Simulation summary

| formula | space group | theory | cell volume per atom [Å^3/atom] |
|---|---|---|---|
| titanium tantalum sulfide TiTaS4 | P2/m | r2SCAN+rVV10 | 19.4 |